First-principles data

Al₅LaZn₇ in Imm2, No. 44 | r²SCAN | density of states at the Fermi energy: 0.33 per eV per atom